Calculated properties

When the (110) facet of TaTi (space group Pm-3m) (11.6 Å film) is calculated with GGA-PBE, the mean distance to the nearest neighbour is 2.738 Å, the distance between the film's outermost nuclei is 9.209 Å and the shortest distance between two atoms is 2.691 Å.
When the (100) facet of LiGaSSe (space group Pmn21) (7.8 Å film) is calculated with GGA-PBEsol, the mean distance to the nearest neighbour is 2.339 Å, the distance between the film's outermost nuclei is 6.795 Å and the shortest distance between two atoms is 2.258 Å.
We ran GGA-PBEsol on the (110) facet of face-centered cubic palladium (9.6 Å film) and found that its mean distance to the nearest neighbour is 2.681 Å, its distance between the film's outermost nuclei is 8.057 Å and its shortest distance between two atoms is 2.667 Å.
We ran GGA-PBE on the (11-20) facet of CdAl2HfO6 (space group P-3m1) (5.1 Å film) and found that its mean distance to the nearest neighbour is 1.865 Å, its distance between the film's outermost nuclei is 3.960 Å and its shortest distance between two atoms is 1.726 Å.
When the (0001) facet of rhenium (space group P63/mmc) (6.7 Å film) is calculated with GGA-PBE, the mean distance to the nearest neighbour is 2.697 Å, the distance between the film's outermost nuclei is 4.340 Å and the shortest distance between two atoms is 2.697 Å.
When the (11-20) facet of N-phase sodium niobate (8.2 Å film) is calculated with GGA-PBEsol, the mean distance to the nearest neighbour is 1.946 Å, the distance between the film's outermost nuclei is 8.858 Å and the shortest distance between two atoms is 1.736 Å.
We ran GGA-PBE on the (100) facet of Al2AsSb (space group P-4m2) (19.1 Å film) and found that its mean distance to the nearest neighbour is 2.558 Å, its distance between the film's outermost nuclei is 17.75 Å and its shortest distance between two atoms is 2.445 Å.
We ran GGA-PBEsol on the (111) facet of β-cobalt (8.0 Å film) and found that its mean distance to the nearest neighbour is 2.394 Å, its distance between the film's outermost nuclei is 5.915 Å and its shortest distance between two atoms is 2.394 Å.